First-principles data

HSE06 (with PBE's spin-orbit coupling added) run on ThIrSb (F-43m), gap: HSE06, wavelength: 589, thickness: 500 finished: computed difference between the minimum direct and fundamental band gaps including spin–orbit coupling = 0.00 eV